First-principles data

Task: estimate the WC result for VIrRh4 (space group Cmmm).
Answer: near-Fermi-level density of states (DOS, window half-width ≈ 0.4 eV) 0.856 states/eV per atom

Task: estimate the HSE06 result for a sheet of ZrMo2Se4Te2.
Answer: near-Fermi-level density of states (DOS, window half-width ≈ 0.4 eV) 0.305 states/eV per atom

Q: What does rVV10 give for neutral antisite sulfur on the tin sublattice (SSn) (site 2 of 2) in Sn$_{2}$Ta$_{2}$S$_{7}$Se (space group P3m1) (48-atom cell)?
A: The near-Fermi-level density of states (DOS, window half-width ≈ 0.4 eV) is 0.341 states/eV per atom.

Q: What does HSE06 give for PtFe$_{8}$ (space group I4/mmm)?
A: The near-Fermi-level density of states (DOS, window half-width ≈ 0.4 eV) is 0.368 states/eV per atom, the spin polarization ratio near the Fermi energy is -44.48 % and the maximum site-projected spin moment is 3.073 μB.

Task: estimate the HISS result for a neutral silicon vacancy defect (VSi) in Ti$_{6}$Ge$_{2}$Si (space group P31m) (54-atom cell).
Answer: near-Fermi-level density of states (DOS, window half-width ≈ 0.4 eV) 0.441 states/eV per atom

Q: What does r2SCAN give for Cr$_{7}$Ge (space group Im-3m) (far pair) (remark: doubtful)?
A: The near-Fermi-level density of states (DOS, window half-width ≈ 0.4 eV) is 0.512 states/eV per atom, the spin polarization ratio near the Fermi energy is -44.91 %, the total magnetization of the cell is 4.373 μB and the maximum site-projected spin moment is 2.780 μB.

Q: What does r2SCAN+D3(BJ) give for Hf3ZrS7Te (space group Pm) (remark: doubtful: the average over energy may be far from the value at the Fermi level itself, and can even change the other way)?
A: The near-Fermi-level density of states (DOS, window half-width ≈ 0.4 eV) is 0.119 states/eV per atom.

Q: What does HSE06 give for a germanium-for-antimony substitution (GeSb) in Cd$_{2}$NaCsSb$_{2}$ (space group P-3m1) (1 in 8)?
A: The near-Fermi-level density of states (DOS, window half-width ≈ 0.4 eV) is 0.227 states/eV per atom.